formula  symmetry  functional  result
Ru2ZrIn  Fm-3m  r2SCAN  states at the Fermi level per eV per atom of its element (Ru 4d) 1.27; states at the Fermi level per eV per atom of its element (Zr 4d) 0.50; states at the Fermi level per eV per atom of its element (In 5s) 0.16; states at the Fermi level per eV per atom of its element (In 5p) 0.46
Zn<sub>3</sub>Hf  R-3m  r2SCAN  states at the Fermi level per eV per atom of its element (Hf 5d) 1.01; states at the Fermi level per eV per atom of its element (Zn 3d) 0.014
ZnNiCoV  F-43m  r2SCAN  states at the Fermi level per eV per atom of its element (V 3d) 0.64; states at the Fermi level per eV per atom of its element (Co 3d) 0.13; states at the Fermi level per eV per atom of its element (Ni 3d) 0.16; states at the Fermi level per eV per atom of its element (Zn 3d) 0.007
AuGeAs2  I-42d  r2SCAN  states at the Fermi level per eV per atom of its element (Au 5d) 0.27; states at the Fermi level per eV per atom of its element (Ge 4s) 0.025; states at the Fermi level per eV per atom of its element (Ge 4p) 0.12; states at the Fermi level per eV per atom of its element (As 4s) 0.028; states at the Fermi level per eV per atom of its element (As 4p) 0.53
ScPdSrSe<sub>3</sub>  Cmcm  r2SCAN  states at the Fermi level per eV per atom of its element (Sr 4d) 0.12; states at the Fermi level per eV per atom of its element (Pd 4d) 1.17; states at the Fermi level per eV per atom of its element (Sc 3d) 0.22; states at the Fermi level per eV per atom of its element (Se 4p) 0.53
Ga<sub>3</sub>Cu<sub>2</sub>Hf<sub>2</sub>  C2/m  r2SCAN  states at the Fermi level per eV per atom of its element (Hf 5d) 0.74; states at the Fermi level per eV per atom of its element (Cu 3d) 0.099; states at the Fermi level per eV per atom of its element (Ga 4s) 0.019; states at the Fermi level per eV per atom of its element (Ga 4p) 0.18
Ag<sub>4</sub>SrGe<sub>2</sub>  Cmmm  r2SCAN  states at the Fermi level per eV per atom of its element (Sr 4d) 0.35; states at the Fermi level per eV per atom of its element (Ag 4d) 0.057; states at the Fermi level per eV per atom of its element (Ge 4s) 0.062; states at the Fermi level per eV per atom of its element (Ge 4p) 0.47
Cu<sub>3</sub>Hf<sub>2</sub>Sc<sub>3</sub>  Immm  r2SCAN  states at the Fermi level per eV per atom of its element (Sc 3d) 0.98; states at the Fermi level per eV per atom of its element (Hf 5d) 1.10; states at the Fermi level per eV per atom of its element (Cu 3d) 0.17